Simulation summary

Formula, Space group, Functional, Result
Ag2CuO6Se2, "C2/m, no. 12", r2SCAN+U+rVV10, ΔE_hull 63 meV/atom; ρ_calc 5.48 g cm⁻³
In3MgZr5, "P63/mcm, no. 193", DFT (r2SCAN), absorptive part of the interband relative permittivity at 0.5 eV 29; absorptive part of the interband relative permittivity at 0.75 eV 25; absorptive part of the interband relative permittivity at 1 eV 24; absorptive part of the interband relative permittivity at 1.25 eV 29; absorptive part of the interband relative permittivity at 1.5 eV 23; absorptive part of the interband relative permittivity at 2 eV 21
AlCa2Ir2, "Immm, no. 71", DFT (r2SCAN), cell volume per atom 20.4 Å3/atom
BaSr4U3O14, Cmce, hybrid DFT (HSE06), calculated minimum direct band gap 3.98 eV; calculated band-gap energy (incl. SOC) 3.56 eV; calculated lowest direct energy gap with spin–orbit effects 3.56 eV
PbFCl-type CaHCl, P4/nmm, DFT (r2SCAN), effective mass of electrons 0.67 m₀
YRh4ZnGa2, P4/mmm, DFT (r2SCAN), average atomic basin volume of yttrium from Bader analysis 12.3 Å³; average atomic basin volume of rhodium from Bader analysis 17.6 Å³; average atomic basin volume of zinc from Bader analysis 10.8 Å³; average atomic basin volume of gallium from Bader analysis 12.7 Å³
MnO7SnSr3, "I4mm, no. 107", r2SCAN+U, electron DOS mass mde 1.1 m₀; electron effective density of states (Nc) at room temperature 2.9e+19 per cm³; E(next same-spin CB) − E(lowest CB) 1.29 eV; hole effective mass 3.1 m₀; mh* (DOS) 4.8 m₀; effective density of states in the valence band at room temperature 2.6e+20 per cm³
Ca3Si4, "Immm, no. 71", DFT (r2SCAN), shear modulus of elasticity 41.8 GPa; modulus of elasticity 102 GPa; lateral contraction ratio ν 0.22; ρ_calc 2.47 g cm⁻³; B 60.0 GPa; Ranganathan–Ostoja-Starzewski anisotropy index 0.22
SrTl, Pm-3m, DFT (r2SCAN), average atomic basin volume of strontium from Bader analysis 22.0 Å³; average atomic basin volume of thallium from Bader analysis 45.2 Å³
K8Po6Sr, "I-42m, no. 121", r2SCAN+rVV10, magnitude of e²qQ/h at the Sr site 37.1 MHz; highest Sr NQR frequency 6.18 MHz
BeGeAs2, I-42d, DFT (r2SCAN), occupation n_4s per Ge atom 1.3; centre of gravity of the occupied Ge 4s states with respect to the top of the valence band -9.33 eV; occupation n_4p per Ge atom 2.4; occupation n_4s per As atom 1.4; centre of gravity of the occupied As 4s states with respect to the top of the valence band -11.22 eV; occupation n_4p per As atom 3.5
Sn(PO4)F, Pnma, DFT (r2SCAN), Vzz(Sn) 18.2 ×10²¹ V/m²; (Vxx − Vyy)/Vzz at the Sn site 0.19; Vzz(P) 0.82 ×10²¹ V/m²; (Vxx − Vyy)/Vzz at the P site 1; Vzz(F) 14.0 ×10²¹ V/m²; (Vxx − Vyy)/Vzz at the F site 0.25
NbNiO4, "I41md, no. 109", r2SCAN+U, occupation n_3d per Ni atom 8.0; centre of gravity of the occupied Ni 3d states with respect to the top of the valence band -3.37 eV; occupation n_4d per Nb atom 2.4; centre of gravity of the occupied Nb 4d states with respect to the top of the valence band -4.10 eV; occupation n_2p per O atom 4.9; centre of gravity of the occupied O 2p states with respect to the top of the valence band -2.88 eV
AlScTi, "P63/mmc, no. 194", DFT (r2SCAN), net magnetic moment μ 0.61 μB per atom
Al5CoCuLa, "Imm2, no. 44", DFT (r2SCAN), real part of the dielectric function at 633 nm 5.4; imaginary part of the dielectric function at 633 nm 24
F3KPd, "Pm-3m, no. 221", DFT (r2SCAN), Vzz(K) 0.00 ×10²¹ V/m²; Vzz(Pd) 0.00 ×10²¹ V/m²; Vzz(F) 14.4 ×10²¹ V/m²; (Vxx − Vyy)/Vzz at the F site 0.00